- Na3LaCl6 in R-3: DFT (PBEsol) single-crystal elastic constant C13 16.87 GPa, single-crystal elastic constant C33 37.77 GPa, single-crystal elastic constant C44 10.74 GPa, Poisson's ratio (Hill) 0.316, longitudinal sound velocity vl (polycrystalline) 3.526 km s⁻¹, S-wave velocity of the polycrystalline material 1.830 km s⁻¹
- La3AlTl3Sn2 in Cm, monoclinic: optB88-vdW (remark: doubtful: it includes the strain energy of another functional's geometry) heat of formation -0.5 eV atom⁻¹
- SrNiSi3 in I4mm, tetragonal: HSE06 hybrid DFT average DOS within approximately ±0.2 eV of the Fermi level 0.263 states/eV per atom
- YbCo2 in Fd-3m, cubic, Ti atom occupying an Yb lattice site, Ti doping level: 25%: DFT (PBEsol) ΔV/V (per-atom volumes) -4.417 %